Simulation summary

NdTeCl (space group P4/nmm); HSE06 hybrid DFT; a-axis Seebeck coefficient αa (undoped, T = 900 K) -19 uV/K
2H-AgGaO2; r2SCAN+SOC (remark: The undoped crystal's own electrons and holes change the coefficient by 10 μV/K or more up to 10¹⁸ per cm³ at 900 K, and the second set's often at heavier doping and lower temperature too. Those values hang on the gap, and on giving electrons and holes the same relaxation time. r2SCAN usually makes a gap too narrow. HSE06 gives these bands a gap of 2.05 eV); intrinsic S at 600 K -553 uV/K
Na2PdC2 (space group P-3m1); HSE06+SOC; intrinsic S at 900 K -553 uV/K
Zn3InAlO6 (space group R3m); r2SCAN+SOC; intrinsic S at 900 K -855 uV/K
Sn2P2Se6 (space group P21/c); r2SCAN+SOC (remark: The undoped crystal's own electrons and holes change the coefficient by 10 μV/K or more up to 10¹⁸ per cm³ at 900 K, and the second set's often at heavier doping and lower temperature too. Those values hang on the gap, and on giving electrons and holes the same relaxation time. r2SCAN usually makes a gap too narrow. HSE06 gives these bands a gap of 1.67 eV); intrinsic S at 600 K -458 uV/K
Sr2Zn2Sb2O (space group P63/mmc); r2SCAN+SOC (remark: The undoped crystal's own electrons and holes change the coefficient by 10 μV/K or more up to 10¹⁸ per cm³ at 900 K, and the second set's often at heavier doping and lower temperature too. Those values hang on the gap, and on giving electrons and holes the same relaxation time. r2SCAN usually makes a gap too narrow. HSE06 gives these bands a gap of 0.94 eV); intrinsic Seebeck coefficient along the c axis at 600 K -296 uV/K
Ge3As2Se6 (space group R-3m); r2SCAN+SOC (remark: The undoped crystal's own electrons and holes change the coefficient by 10 μV/K or more up to 10¹⁹ per cm³ at 600 K and up to 10²⁰ at 900 K, and the second set's often at heavier doping and lower temperature too. Those values hang on the gap, and on giving electrons and holes the same relaxation time. r2SCAN usually makes a gap too narrow. HSE06 gives these bands a gap of 0.54 eV); a-axis Seebeck coefficient αa (undoped, T = 600 K) -4 uV/K; intrinsic Seebeck coefficient along the c axis at 300 K -66 uV/K; intrinsic Seebeck coefficient along the c axis at 600 K 298 uV/K; intrinsic Seebeck coefficient along the c axis at 900 K 246 uV/K
BeAs2 (space group P21/c); HSE06+SOC; intrinsic S at 600 K 73 uV/K
Ca2Sb2O2Se3 (space group C2/m); HSE06+SOC; undoped Seebeck coefficient along the best-conducting direction at 300 K 90 uV/K; undoped Seebeck coefficient along the best-conducting direction at 600 K -1 uV/K; intrinsic thermopower along the second most conductive direction at 300 K -90 uV/K
Rb2Hg2PdCl8 (space group C2/m); r2SCAN+SOC (remark: The holes are so heavy that they may hop rather than move in bands, which the calculation assumes); intrinsic thermopower along the second most conductive direction at 900 K 267 uV/K; intrinsic S at T = 900 K along the principal axis with the smallest σ 82 uV/K
2H-MoS2 (space group P63/mmc); r2SCAN+SOC (remark: The undoped crystal's own electrons and holes change the coefficient by 10 μV/K or more up to 10¹⁸ per cm³ at 900 K, and the second set's often at heavier doping and lower temperature too. Those values hang on the gap, and on giving electrons and holes the same relaxation time. r2SCAN usually makes a gap too narrow. HSE06 gives these bands a gap of 1.42 eV); intrinsic Seebeck coefficient along the c axis at 900 K 188 uV/K
WTe2 (space group P-6m2); HSE06+SOC; intrinsic Seebeck coefficient along the c axis at 600 K -883 uV/K; intrinsic Seebeck coefficient along the c axis at 900 K -683 uV/K
WAl5 (space group P6322); HSE06+SOC; intrinsic S at 900 K -1 uV/K
GaTiSbO6 (space group P42nm); r2SCAN+SOC; a-axis Seebeck coefficient αa (undoped, T = 900 K) 320 uV/K; intrinsic Seebeck coefficient along the c axis at 900 K -705 uV/K
AgCu2SbS4 (space group I-42m); HSE06+SOC; a-axis Seebeck coefficient αa (undoped, T = 600 K) -313 uV/K; a-axis Seebeck coefficient αa (undoped, T = 900 K) -158 uV/K; intrinsic Seebeck coefficient along the c axis at 600 K -384 uV/K; intrinsic Seebeck coefficient along the c axis at 900 K -216 uV/K
La2AuP2O (space group C2/m); HSE06+SOC; intrinsic S at T = 300 K along the principal axis with the smallest σ -225 uV/K